{"compound": "orthorhombic strontium iridium oxide (Sr2IrO3)", "space_group": "Immm", "system": "(1 1 2) slab", "method": "r2SCAN meta-GGA", "surface energy per unit area [J/m2]": 0.95}
{"compound": "orthorhombic niobium platinum silicide (NbPtSi)", "space_group": "Pnma", "system": "(2 1 0) slab", "method": "r2SCAN meta-GGA", "surface energy per unit area [J/m2]": 1.90}
{"compound": "trigonal lanthanum scandium palladium germanide (LaScPd2Ge2)", "space_group": "P-3m1", "system": "(10-13) slab", "method": "r2SCAN meta-GGA", "surface energy per unit area [J/m2]": 1.27}
{"compound": "monoclinic nickel zinc silicide (Ni8ZnSi2)", "space_group": "C2/m", "system": "(1 1 2) slab, ISPIN = 1", "method": "r2SCAN meta-GGA", "surface energy per unit area [J/m2]": 1.94}
{"compound": "orthorhombic strontium bismuth oxide (Sr3Bi2O)", "space_group": "Pbam", "system": "(1 2 0) slab", "method": "r2SCAN meta-GGA", "surface energy per unit area [J/m2]": 0.54}
{"compound": "cubic cadmium beryllium telluride (Cd3BeTe4)", "space_group": "P-43m", "system": "(1 1 0) slab", "method": "r2SCAN+rVV10", "surface energy per unit area [J/m2]": 0.39}
{"compound": "orthorhombic calcium scandium oxide (CaSc2O4)", "space_group": "Pnma", "system": "(1 0 1) slab", "method": "r2SCAN+rVV10", "surface energy per unit area [J/m2]": 1.71}
{"compound": "cubic iron nickel silicide (Fe3NiSi)", "space_group": "P213", "system": "(2 1 0) slab", "method": "r2SCAN meta-GGA", "surface energy per unit area [J/m2]": 2.35}
{"compound": "Ir2InB2", "space_group": "I4/mmm", "system": "(105) surface", "method": "r2SCAN meta-GGA", "surface energy per unit area [J/m2]": 1.38}
{"compound": "Zr5TaSi4", "space_group": "P4/m", "system": "(111) surface", "method": "r2SCAN+rVV10", "surface energy per unit area [J/m2]": 2.42}
{"compound": "L12 Fe3Ge", "system": "(1 1 1) slab", "method": "r2SCAN meta-GGA", "surface energy per unit area [J/m2]": 1.79}
{"compound": "C15 HoRh2", "system": "(2 1 1) slab", "method": "r2SCAN meta-GGA", "surface energy per unit area [J/m2]": 2.00}